Calculated properties

crystal, space group, method, remark, energy of mixing from SrSbO3 and SrAsO3 in the C2/m structure [meV/atom]
monoclinic Sr2SbAsO6, No. 12, DFT (PBEsol), doubtful: the cell and its end members may not have kept one structure, -9.853